Calculated properties

At the PBEsol level, the (11-20) face of MoCrCN in P3m1 (4.2 Å thin film) shows an E_vac − EF of 4.3 eV.

At the PBEsol level, the neutral Xe_i defect in Ga2IrHf5 in Fmmm (32 atoms/cell) shows a DOS within ~0.4 eV of EF of 0.880 states/eV per atom.

At the HSE06 level, the Pb_Ge defect (site 1 of 2) in Pd2Ge in P31m (sublattice concentration 1/9) shows a DOS within ~0.4 eV of EF of 0.185 states/eV per atom.

At the r²SCAN level, Zr2Ti2Al3 in Cmmm shows a DOS within ~0.4 eV of EF of 0.618 states/eV per atom.

At the LDA level, RuBaTeO6 in P312 shows a total magnetic moment per atom of 0.2 Bohr magnetons per atom.

According to r²SCAN, Co2FeS4 in I41/amd has an a of 6.553 Å and a cell length c of 9.276 Å.

At the r²SCAN level, RuLaMg in P-62m shows a ΔHf of -0.2 eV per atom.

At the HSE06 level, the Na_K defect in rocksalt KBr (sublattice concentration 1/16) shows an a of 6.633 Å, a mean dopant-site bond length (CN = 6) of 3.177 Å and a relative change in mean atomic volume of -1.678 %.

At the HSEsol level, Fe7B3 in P63mc shows a DOS within ~0.4 eV of EF of 0.265 states/eV per atom, a spin polarization near the Fermi level of -35.92 % and a max. atomic spin moment ms of 2.830 Bohr magnetons.

According to HSE03, MnFeAu4Pd3 in Cm has an atomic volume of 16 Å³/atom.

At the PBEsol level, the Sn_Ga defect in GaCuNiPd in I-4m2 (sublattice concentration 1/8) shows a DOS within ~0.4 eV of EF of 0.352 states/eV per atom.

At the HSE06 level, ZrRb2Br6 in Fm-3m shows an atomic volume of 36 Å³/atom.

According to PBEsol, the neutral I_Li defect in Ni2LiIO6 in R3 (40 atoms/cell) (remark: doubtful: the result may have an error that comes from the set-up or the analysis) has an average displacement of first-nearest-neighbor atoms away from the defect site of 0.218 Å.

According to r²SCAN, Zr4Mo4SiGe3 in Pm has an atomic volume of 17 Å³/atom.

According to HISS, the (110) surface of V2Al3 in P4/m (8.5 Å film) (remark: doubtful: it includes the strain energy of another functional's geometry) has a γ_surf of 2.5 J m-2.

At the optB88-vdW level, the Sn_Bi defect (site 1 of 2) in InBi2Sb3Te9 in P3m1 (sublattice concentration 1/6) (remark: doubtful: it includes the strain energy of another functional's geometry) shows a substitution energy E_sub of 0.2 eV.